gaseous SnCl2I2 (name: dichlorodiiodotin) was studied in binary-encounter-Bethe (BEB) theory on Hartree-Fock orbitals with an ωB97M-V threshold (remark: not checked against measurements), where its σ_max (total electron-impact ionization) equals 18.8 Å² and its electron energy at which the ionization cross section peaks equals 61 eV.
Within r2SCAN+rVV10, the reaction RuCpEt(CO)2 → Ru(C5H5)Et(CO)* + CO* (RuCpEt(CO)2 = dicarbonyl(cyclopentadienyl)(ethyl)ruthenium) at a full inhibitor layer of acetylacetone (enol) (bound by Hacac → C5H7O2* + ½ H2; 2.5 per nm²) on bare Ru(0001) slab (1.57 nm² cell) (remark: not checked against measurements; the inhibitors move aside, over an unknown barrier) is found to have a reaction energy from the separated reactants to the adsorbed products of 0.07 eV.
tetragonal HfO2:Si (P42/nmc, Si at 6.25% of cations) (clamped to the polar phase's (111) plane at +3% biaxial strain, in its own lowest orientation, one quasi-random Hf30Si2O64 cell) was studied in DFT (r2SCAN) (remark: the same calculation in r2SCAN+rVV10 missed its lab check; the tetragonal cell is distorted, and is tetragonal only on average), where its mean static k value at fixed strain equals 26.6, its out-of-plane static permittivity at fixed strain, fourfold axis about 55° from the film normal equals 22.5, its lowest principal low-frequency permittivity at constant strain, electronic plus ionic equals 19.9, its middle eigenvalue of the static dielectric tensor at fixed strain equals 25.3 and its highest principal component of the static clamped-strain permittivity equals 34.7.
Within r2SCAN with semicore states, an O atom (bonded to 4 In at 2.16 to 2.22 Å) in amorphous In-Zn oxide (In:Zn = 1:1) (defect-free, quenched sample 1) (remark: such values missed their lab check; a learned potential made the glass) is found to have a ¹⁷O NMR quadrupolar coupling parameter C_Q of -0.86 MHz.
the reaction AlH(CH3)2Cl* + TiCl3* → Al(CH3)2Cl* + TiHCl3* on Al-terminated γ-TiAl(110) was studied in harmonic transition-state theory on r2SCAN+rVV10//rev-vdW-DF2 (remark: the same calculation in rev-vdW-DF2 missed its lab check on barriers; a bond is so stretched that an adsorbate may be little more than its pieces; the energy of spin polarization is rev-vdW-DF2's; the barrier may be far too high, as the path may not begin at the reactant's lowest pose; the path may not begin at the reactant's pose; no saddle, as the path falls straight to the products; the slab's lower magnetic state isn't used), where its common logarithm of the rate constant of the forward reaction in s⁻¹ per site, at 200 °C and unit coverages equals 6.3, its common logarithm of the rate constant of the forward reaction in s⁻¹ per site, at 300 °C and unit coverages equals 7.4 and its common logarithm of the rate constant of the forward reaction in s⁻¹ per site, at 400 °C and unit coverages equals 8.2.
trisilylamine adsorbed on amorphous SiO2 with 4.1 Si-CH3 per nm² (coverage 0.69 per nm², intact) was studied in RPBE-D3//r2SCAN+rVV10 (remark: not checked against measurements; one small patch, and a learned potential made the glass), where its binding energy to the surface (negative if bound) equals -0.59 eV.
Within r2SCAN+rVV10, S-substituted anatase TiO2 (1 S on O sites per 8 formula units) (stress-free) (remark: this method missed its lab check; these methods wrongly put other TiO2 phases below rutile) is found to have a relative energy (rutile = 0) of -2.3 meV per formula unit.
Ta on Pt's site at the coherent twin boundary on (111) in Pt [Fm-3m] was studied in PBEsol on r2SCAN geometries (remark: not checked against measurements; the reference site may not be converged), where its segregation energy at the site closest to the fault plane (negative = bound) equals -0.046 eV and its minimum segregation energy among sites near the fault, negative if attractive equals -0.059 eV.
Within optB88-vdW//rev-vdW-DF2, the reaction cyclo[CH(CH2CH3)CH2CH2CH2CH2]* → cyclo[C(CH2CH3)CH2CH2CH2CH2]* + H* on Si-terminated NiSi2(111) (remark: the same calculation in rev-vdW-DF2 missed its lab check) is found to have a forward activation barrier from the adsorbed reactant of 1.66 eV and a transition-state energy referenced to the vapour-phase reactant of 0.99 eV.
Within HSE06 (partly with r2SCAN force constants) + T-matrix and Boltzmann transport, a vacancy on O's site in ZnInGaO4 [R3m] (ordered model, (3 Ga + 1 Zn)-coordinated O site, charge +2, no free-carrier scattering, 1e20 defects/cm³) (remark: the same calculation in r2SCAN missed its lab check on dopants that give free carriers; the defect's scattering is probably a little low; the change in the bonds probably reaches beyond the atoms calculated; the real, disordered material conducts heat much less well; a lower structure may have been missed; this charge state may not be the stable one) is found to have an average rate of phonon scattering by defects at 0.5 THz of 0.032 ns⁻¹, an average rate of phonon scattering by defects at 1 THz of 0.47 ns⁻¹, an average rate of phonon scattering by defects at 1.5 THz of 2.3 ns⁻¹, an average rate of phonon scattering by defects at 2 THz of 7.0 ns⁻¹, an average rate of phonon scattering by defects at 3 THz of 61 ns⁻¹ and an average rate of phonon scattering by defects at 4 THz of 75 ns⁻¹.
gaseous InF (name: indium monofluoride) was studied in ωB97M-V//ωB97X-D3(BJ), where its In 5s contribution to the hole orbital after ionisation without geometry relaxation equals 62 %, its F 2p contribution to the hole orbital after ionisation without geometry relaxation equals 27 %, its In 5p contribution to the hole orbital after ionisation without geometry relaxation equals 8 % and its hole-orbital RMS radius (vertical ionisation) equals 1.8 angstrom.
Ag on Si's site in β-Si3N4 [P63/m] (net spin 1 μB at charge -2 and 0 μB at charge -3) was studied in DFT (r2SCAN) (remark: from an extrapolated curve; such barriers missed their lab check, and real ones can be far lower), where its classical thermal barrier for hole capture from the 1D configuration-coordinate model, starting charge state -3 equals 1.91 eV.
interstitial O near the a-HfO2/a-InGaZn4O7 interface (3.1 Å into the amorphous InGaZn4O7 from interface 1, bonded to 1 Ga + 1 In + 2 Zn at charge 0, bonded to 1 Ga + 1 In + 2 Zn at charge -2) was studied in hybrid DFT (HSE06) (remark: one site in one model; a metastable level; the glass itself may hold the carrier; includes a wider rearrangement of the stack; this method missed its lab check), where its (0/-1) charge transition level above the VBM of amorphous InGaZn4O7 equals 2.20 eV, its CTL (0/-1) depth below the a-InGaZn4O7 CBM equals 0.27 eV, its (0/-1) charge transition level above the VBM of amorphous HfO2 equals 1.90 eV, its CTL (0/-1) depth below the a-HfO2 CBM equals 3.65 eV, its (-1/-2) charge transition level above the VBM of amorphous InGaZn4O7 equals 1.64 eV and its CTL (-1/-2) depth below the a-InGaZn4O7 CBM equals 0.83 eV.
Within PBEsol on r2SCAN+rVV10 geometries, rutile-structured TiO2 with 1 beryllium substituted for titanium and 2 interstitially incorporated hydrogen per 8 formula units (lowest arrangement found, stress-free, space group P1, the ideal rutile cell's axes a ≤ b) (remark: not checked against measurements; the rutile cell is partly reconstructed) is found to have a mean Born effective charge Z*aa of Ti of 5.58 e, a bb component of the Born effective charge tensor averaged over Ti sites of 5.68 e, a Born effective charge along c averaged over all Ti ions of 6.38 e, a mean Born effective charge Z*aa of Be of 2.47 e, a bb component of the Born effective charge tensor averaged over Be sites of 1.85 e and a Born effective charge along c averaged over all Be ions of 2.26 e.
COH(a) → CO(a) + H(a) on RhAl(110)-Al/Rh was studied in rev-vdW-DF2 (remark: this method missed its lab check), where its forward activation barrier from the adsorbed reactant equals 0.82 eV.
Au_i in ZnO was studied in DD-RSH-CAM (remark: a lower state may be missing; spin-orbit coupling matters here, and is left out; less sure for a partly filled d or f shell; a charge may not be stable; the host's gap may be too wide; this method missed its lab check), where its trap level Et − Ev (3+/2+) equals 0.53 eV, its trap depth Ec − Et (3+/2+) equals 3.41 eV, its trap level Et − Ev (2+/+) equals 0.59 eV and its trap depth Ec − Et (2+/+) equals 3.35 eV.